DFT results

ωB97M-V//ωB97X-D3(BJ) run on gaseous WF4, name: tungsten tetrafluoride finished: contribution of tungsten 5d atomic orbitals to the molecular orbital that loses an electron on vertical ionization = 67 %, contribution of tungsten 6s atomic orbitals to the molecular orbital that loses an electron on vertical ionization = 27 %, contribution of fluorine 2p atomic orbitals to the molecular orbital that loses an electron on vertical ionization = 5 %, RMS radius of the orbital vacated by vertical ionization = 1.4 angstrom
PBE0-D3(BJ) run on gas-phase reaction Ti(NMe2)3(NEt2) → Ti(NMe2)2(NEt2) + NMe2 (remark: not checked against measurements) finished: ΔH_diss(298 K) of the bond = 316.4 kJ/mol, ΔS(298 K, 1 bar) for the reaction = 188 J/(mol K)